## Ti4AuZn(110) (P4/mmm), 4.2-Å-thick slab
HSE06 hybrid DFT results
computed bandgap energy: 0.0 eV

## La3Pd2CuIn3(10-10) (P-62m), 6.6-Å-thick slab
HSE06 hybrid DFT results
computed bandgap energy: 0.0 eV

## RhAl3 (P63/mmc), (0001) surface, 7.7 Å film
HSE06 hybrid DFT results
computed bandgap energy: 0.0 eV

## MgTiAu4(010) (Cmmm), 12.9-Å-thick slab
WC results
computed bandgap energy: 0.0 eV

## Co4NiPt4Cu (Cm)
r2SCAN meta-GGA results
computed bandgap energy: 0.0 eV

## CaMgPt2Al(100) (I-4m2), 10.2-Å-thick slab
DFT (PBEsol) results
computed bandgap energy: 0.0 eV

## Hg3S2Se (Cc), (010) surface, 12.7 Å film
HISS results
computed bandgap energy: 1.4 eV

## RhCo (I41/amd)
PBEsol+DMFT results
computed bandgap energy: 0.0 eV